As vacancy near the heterointerface of In0.5Al0.5As grown pseudomorphically on In0.5Ga0.5As(001), 5.1 Å into In0.5Al0.5As from interface 1, local environment 2 Al + 2 In
functional: r²SCAN
remark: one site in one model; shallow levels aren't counted
stable charge state q for EF anywhere in the In0.5Ga0.5As band gap: 1 e

near-interface Si_As in an Al2O3/In0.5Ga0.5As(001) stack with an As-terminated In0.5Ga0.5As surface, 3.8 Å beneath the top (001) surface of In0.5Ga0.5As, As-terminated, in contact with Al2O3, interface 1
functional: TASK
remark: one site in one model; shallow levels aren't counted
stable charge state q for EF anywhere in the In0.5Ga0.5As band gap: -1 e